Simulation summary

We ran r²SCAN ΔSCF on r²SCAN+rVV10 geometries on a surface Ir atom (bonded to H and 9 Ir, and to Si of the adsorbate; 0.1 Å above the adsorbate-free surface's top heavy atom; one of 3 alike) beside reacted SiH3(NEt2) (split into C4H10NSi (on Ir) and 3 × H (on Ir)) on clean Ir(111) surface (at a coverage of 0.98/nm²) (remark: its lab check passed, but had no case like this; other products may be lower) and found that its Ir 4f7/2 binding energy (referenced to the Fermi level, calibrated to one measured line) is 60.49 eV, its ΔBE(Ir 4f7/2) vs. the substrate peak is -0.32 eV, its Ir 4f7/2 initial-state shift vs. the substrate line is -0.49 eV and its Ir 4f7/2 core-level shift from the substrate line (final-state part only) is 0.17 eV.